- Co (P63/mmc), free-standing 1.19 nm diameter [10-10] nanowire, 46 atoms per repeat: PBEsol (remark: this method missed its lab check on elements' work functions) work function 4.52 eV
- Rh(100) slab with an AlF adsorbate layer, 1.16 nm² cell: rev-vdW-DF2 work function (8.6 per nm²) 5.75 eV, mean Bader charge per adsorbate (8.6 per nm²) 1.21 e, work function (10.3 per nm²) 5.27 eV, mean Bader charge per adsorbate (10.3 per nm²) 1.21 e, work function (11.2 per nm²) 5.54 eV, mean Bader charge per adsorbate (11.2 per nm²) 1.23 e
- Ir(100) slab with a CH3 adsorbate layer, 1.19 nm² cell: rev-vdW-DF2 (remark: at best metastable in rev-vdW-DF2; a forced packing, past saturation; lies above a mixture of thinner and denser layers in rev-vdW-DF2) work function (12.6 per nm²) 4.58 eV, mean Bader charge per adsorbate (12.6 per nm²) -0.13 e
- RhSi (Pnma), free-standing 0.84 nm diameter [001] nanowire, 26 atoms per repeat, as Rh13Si13: r2SCAN (remark: this method missed its lab check on elements' work functions; partly reconstructed from the ideal cut) work function 4.67 eV
- Br-covered Nb(110) at a coverage of 6.5 Br atoms/nm², starting from the clean surface, 0.92 nm² cell: RPBE//r2SCAN+rVV10 (remark: r2SCAN+rVV10 missed its lab check on level shifts) work function 3.89 eV, change in work function from the unmodified surface -0.50 eV
- adsorbed CHC layer on ZrAl3(110) (D0₂₃ structure, Al-terminated), 1.47 nm² cell: rev-vdW-DF2 (remark: the surface itself rearranges) work function (11.6 per nm²) 3.50 eV, mean Bader charge per adsorbate (11.6 per nm²) -2.03 e
- Al-terminated Ni2Al3(10-11) with an adlayer of CH, 1.21 nm² cell: rev-vdW-DF2 (remark: the surface itself rearranges) work function (9.9 per nm²) 3.89 eV, mean Bader charge per adsorbate (9.9 per nm²) -2.09 e, work function (10.8 per nm²) 3.79 eV, mean Bader charge per adsorbate (10.8 per nm²) -2.11 e
- CoAl (Pm-3m, #221), suspended 1.91 nm diameter [110]-oriented nanowire, 102 atoms per repeat, as Al51Co51: r2SCAN on rescaled PBEsol geometries (remark: this method missed its lab check on elements' work functions) work function 4.28 eV
- Al3Hf (I4/mmm, #139), unsupported (001) film with a thickness of 0.66 nm, made, D022 structure, 3 atomic layers, both faces Al-terminated: r2SCAN (remark: this method missed its lab check on elements' work functions) work function 4.31 eV
- Br-covered Pd(111) at a coverage of 7.6 Br atoms/nm², starting from the clean surface, 0.79 nm² cell: r2SCAN+rVV10 (remark: a rebuilt layer, which a real surface needn't reach; its electronic state is in doubt; r2SCAN+rVV10's magnetism here may be an artefact; this method missed its lab check on level shifts) work function 5.51 eV, change in work function from the unmodified surface 0.25 eV
- initially bare Al(100), after adsorbing 12.6 Br per nm², 1.27 nm² cell: RPBE//r2SCAN+rVV10 (remark: a rebuilt layer, which a real surface needn't reach; r2SCAN+rVV10 missed its lab check on level shifts) work function 5.26 eV, change in work function from the unmodified surface 1.02 eV